Computed values

lithium barium molybdenum oxide Li$_{2}$Ba$_{2}$MoO$_{6}$ in R$\bar{3}$m
functional: DFT-r2SCAN
V/N: 13.3 Å³ per atom

barium copper phosphide BaCuP in P6$_{3}$/mmc
functional: r²SCAN+rVV10
V/N: 23.0 Å³ per atom